DFT results

Task: estimate the DFT-r2SCAN result for W_Se[0] (site 4 of 7) in W3MoSSe7 (Pm, no. 6) (24-atom cell, μi = μi(pure element)) (remark: doubtful: it includes the strain energy of another functional's geometry).
Answer: E_form 6.05 eV

Task: estimate the DFT-PBEsol result for the Ir3RhIn4(100) surface (I4/mmm, no. 139) (9.1 Å thick).
Answer: density of states within about 0.2 eV of the Fermi energy 0.516 states/eV per atom